Computed values

Ag replacing Hf in monoclinic HfO₂ (net spin 1 μB at charge -2 and 0 μB at charge -3) was studied in DFT (r2SCAN) (remark: this method missed its lab check), where its trap level Et − Ev (-2/-3) equals 2.37 eV and its trap depth Ec − Et (-2/-3) equals 2.21 eV.

Within optB88-vdW on rev-vdW-DF2 geometries, an ordered monolayer of the thiol C12H26S (R-SH → RS* + ½ H2, R = dodecyl) on bare Ag(111) (3.97 molecules per nm², 2 per cell) (remark: this kind of calculation missed its lab check; without the metal adatoms that real thiolates bind; such changes were mostly too negative; noisy by about 0.05 eV) is found to have a work function change upon coating of -0.73 eV.

Within PBE0-D3(BJ)//ωB97X-D3(BJ), the gas-phase dissociation PH2(OSiMe3) → PH2 + OSiMe3 (remark: not checked against measurements) is found to have a bond dissociation energy at 0 K of 3.80 eV.

The reaction H2 → H* + H* (on the surface's metal atoms) on clean TiN(100) (1.16 nm² cell) was studied in RPBE//r2SCAN+rVV10 (remark: r2SCAN+rVV10 missed its lab check on barriers), where its energy of the transition state with respect to the separated reactants equals 1.39 eV.

Within r2SCAN+rVV10, an O atom (bonded to C; one of 4 alike) of intact adsorbed W(CO)6 on clean Ir(111) (coverage 0.98 per nm²) (remark: at best metastable, as a reacted form is lower) is found to have a bond length d(O-C) of 1.14 Å and a height relative to the topmost heavy atom of the surface before adsorption of 3.4 Å.

Within DFT (PBEsol), the Mo impurity on the (111) surface of cubic Cu (No. 225) (unreconstructed, with the A step (close-packed, with a square microfacet), on the vicinal (557) surface with terraces 12.4 Å wide, one Mo per 7.6 Å of step, relative to Mo in place of a top-layer Cu atom in the terrace's middle) (remark: not checked against measurements) is found to have a site energy for substitution of a step-edge Cu atom of 0.50 eV, a substitutional site energy at a surface-layer Cu position at the step bottom of -0.22 eV, an E_site (solute adatom attached to the step, μ_Cu = E_bulk per atom) of 1.07 eV and a site energy as a terrace adatom (extra Cu atom referenced to the bulk) of 2.07 eV.

Within LC-ωPBE-D3(BJ)/SMD//B3LYP-D4, the reaction of the SnO₂ model cluster Sn(OH)₃-OSn(OH)₃ with two molecules of HF in water that breaks the Sn–O bond (3 further explicit waters, etchant at 1 mol/L, its parts already together, a path on which the metal first binds the new group) (remark: this method missed its lab check; includes the metal's uptake of water; the metal may hold too few waters; forms with a further bridge, which can be much lower, were left out) is found to have a ΔG of the product complex vs. separated reactants (25 °C) of -117.1 kJ mol⁻¹.

gaseous ZrMe4⁺ (doublet, cation of: tetramethylzirconium) was studied in ωB97X-D3(BJ), where its shortest centre–ligand Zr–C bond distance equals 2.152 Å, its longest center-to-ligand Zr–C distance equals 2.551 Å, its θ_min(C–Zr–C) equals 107 degrees and its largest ∠C–Zr–C equals 112 degrees.

Within binary-encounter-Bethe (BEB) theory on Hartree-Fock orbitals with an ωB97M-V threshold, gaseous NHtBu (name: tert-butylaminyl radical) (remark: its ionization threshold is unsure) is found to have a σ_max (total electron-impact ionization) of 12.3 Å².

Within LC-ωPBE-D3(BJ)/SMD//B3LYP-D4, the aqueous cleavage of the Si-N bond of SiF3-NHSiH3 (a cluster model of silicon nitride) by water (helped by acetic acid) (3 further explicit waters, etchant at 1 mol/L, associative path) (remark: this method missed its lab check; the change with temperature is unreliable; ωB97M-V's Si-N barriers are far below those from measured etch rates) is found to have a decadic logarithm of the Eyring–Polanyi rate per bond in s⁻¹ at 80 °C with etchant at 1 mol dm⁻³ of 7.4.

Within DFT-LDA, P21/c-phase Hf₀.₅Zr₀.₅O₂ with 3.12% of cation sites Gd, 3.12% of cation sites Sc and 1.56% of O sites vacant to compensate charge (stress-free, one quasi-random Hf15Zr15GdScO63 cell) (remark: not checked against measurements) is found to have a shortest lattice parameter of the pseudocubic cell of 5.083 Å, a middle pseudocubic lattice parameter of 5.169 Å and a pseudocubic long-axis length of 5.228 Å.

Substitutional Co on the Ru sublattice at an anti-phase boundary on (112) in cubic Al1 Ru1 (No. 221) (with a shift of 1/2[11-1], after sliding sideways from the ideal structure) was studied in DFT (r2SCAN) (remark: not checked against measurements; the guest's magnetic state differs between sites; this method probably overstates the magnetism), where its ΔE_seg (site adjacent to the fault plane, nearest position, negative = segregation favored) equals -0.173 eV.

the dissociation step Mo(HCl)(NH)Cl₄(ad) → Mo(NH)Cl₄(ad) + HCl(ad) on β-Mo₂N(001) with mixed Mo/N termination was studied in harmonic transition-state theory on r2SCAN+rVV10//rev-vdW-DF2 (remark: the same calculation in rev-vdW-DF2 missed its lab check on barriers), where its log10(k_rev/s⁻¹) at 300 °C, per site at unit coverages equals -6.9.

A vacancy of Si next to interstitial H in diamond cubic Si (Fd-3m) (charge 0, spin 1/2, about Cs symmetry, nucleus: H with 1 Si at 1.49 Å, part of the defect, 2.85 Å from the atom with the most spin) was studied in PBEsol on HSE06 geometries, where its isotropic component of the ¹H hyperfine tensor equals 1.69 MHz, its electron–nuclear dipolar coupling A_dip of ¹H (A∥ = A_iso + 2A_dip) equals 2.82 MHz and its spin density integrated over the atom's Voronoi cell equals 0.039 electrons.

Br substituting for one Mo atom at a depth of 4.1 Å in Si-terminated Mo₃Si(110) was studied in rev-vdW-DF2, where its perpendicular height of bromine measured from the outermost atoms of the clean surface equals -4.17 Å, its displacement Δr of Br from its nominal lattice site equals 0.60 Å, its distance between Br and the closest Mo atom equals 2.46 Å, its distance between Br and the closest Si atom equals 2.61 Å, its q_Bader(Br) equals -0.61 e and its maximal displacement magnitude among host atoms equals 0.41 Å.

Within r2SCAN+rVV10, layered hexagonal ZnO doped with 16.7 cat% Mg, held flat (clamped to the wurtzite phase's (0001) plane at +3% biaxial strain, one quasi-random Zn40Mg8O48 cell) is found to have a mean Zn charge state from Bader partitioning, positive for electron loss of 1.30 e, a mean Mg charge state from Bader partitioning, positive for electron loss of 1.74 e and a mean O charge state from Bader partitioning, positive for electron loss of -1.38 e.

A surface Al atom (bonded to 6 Ni and 3 Al, and to F of the adsorbate; 0.2 Å above the adsorbate-free surface's top heavy atom) beside reacted ClF3 (split into Cl (on Al and Ni) and 3 × F (on Al)) on clean NiAl(110) (coverage 1.08 per nm²) was studied in RPBE ΔSCF on r2SCAN+rVV10 geometries (remark: its lab check passed, but had no case like this; its calibration, in a metal, may not carry over; other products may be lower), where its Al 2p3/2 BE (vs. EF, one-point calibration to experiment) equals 72.68 eV.

the first transition state in the aqueous cleavage of the Si-Si bond of Si(SiH3)(OH)2-SiH3 (a cluster model of silicon) by NH3 (3 further explicit waters, etchant at 1 mol/L, associative path; at this point: Si-N forms) was studied in B3LYP-D4/C-PCM, where its interatomic distance r(Si-Si) for the bond to the departing group equals 2.348 Å, its imaginary frequency magnitude equals 56 cm-1, its bond-forming Si–N distance equals 2.544 Å and its angle between the forming bond and the leaving-group bond equals 79 degrees.

Within DFT (PBEsol), layered hexagonal Al₀.₆₇Sc₀.₃₃N doped with 12.5 cat% Y, held flat (stress-free, one quasi-random Al26Sc16Y6N48 cell) (remark: not checked against measurements) is found to have an a of 3.514 Å and a c-axis lattice constant of 4.406 Å.

Within harmonic transition-state theory on r2SCAN+rVV10//rev-vdW-DF2, the reaction SiBr3I* → SiBr2I* + Br* on Si-terminated TaSi2(10-12) (remark: the same calculation in rev-vdW-DF2 missed its lab check on barriers) is found to have a lg(k_fwd/s⁻¹) at 200 °C of 7.4, a lg(k_fwd/s⁻¹) at 300 °C of 8.3, a lg(k_fwd/s⁻¹) at 400 °C of 9.0, a log10(k_rev/s⁻¹) at 300 °C, per site at unit coverages of -5.4 and a log10 of the reactive sticking coefficient at 300 °C of -4.3.

Within r2SCAN+rVV10//rev-vdW-DF2, CH₂* dissociation to CH* + H* on the CoAl(110) surface exposing both Al and Co (remark: the same calculation in rev-vdW-DF2 missed its lab check; the slab's lower magnetic state isn't used) is found to have an ETS − EIS, with the adsorbed reactant as initial state of 0.06 eV.

Within transition-state theory on r2SCAN+rVV10, the reaction Mo(C6H6)2 → C12H11Mo* + H* (by C-H scission) at a full inhibitor layer of aniline (bound by aniline → C6H6N* + ½ H2; 2.0 per nm²), less one molecule per cell, on bare W(110) (1.48 nm² cell, gas at 10 Pa) (remark: not checked against measurements; a structure isn't fully relaxed; an unconfirmed saddle; with estimated vibrations) is found to have a log10(net TOF / s⁻¹) at 150 °C, without competing reactions of 4.2, a log10(net TOF / s⁻¹) at 250 °C, without competing reactions of 4.2 and a log10(net TOF / s⁻¹) at 350 °C, without competing reactions of 4.1.

amorphous indium gallium oxide (In:Ga = 1:2 in atomic ratio) with interstitial oxygen (at a site where it rests at charge 0 as a peroxide ion, with O bonded to Ga at 1.95 Å, In at 2.25 Å, and O bonded to Ga at 1.97 Å, In at 2.30 Å, Fermi level at the conduction band minimum, against ½O2) was studied in HSE06 (relaxed in HSE06) (remark: a learned potential made the glass; not checked against measurements, and a related check on crystals missed; one site in one model), where its defect formation energy E^f[X^q] for q = 0 equals 0.97 eV.

Within r2SCAN-D4//ωB97X-D3(BJ), gaseous YCl3(NH3) (name: amminetrichloroyttrium) (remark: not checked against measurements) is found to have an IP_vert of 10.08 eV, an adiabatic ionisation potential (AIP) of 9.81 eV, a vertical electron affinity (VEA) of 0.42 eV, an AEA of 0.65 eV and a VDE (anion) of 1.29 eV.